At the DFT (r2SCAN) level, MnY3B7 in Cmcm shows a rigidity modulus of 150 GPa, a Young's modulus of 345 GPa, a negative ratio of transverse to axial strain of 0.15, a D_calc of 5.23 g/cm³, a bulk modulus −V(∂P/∂V) of 164 GPa and an elastic anisotropy index Aᵁ of 0.07.